Calculated properties

r²SCAN run on ZrO2 (P42/nmc), Sr on Zr's site finished: Bader charge on Sr for defect charge state q = 0 = 1.60 e, Bader charge on Sr for defect charge state q = -2 = 1.57 e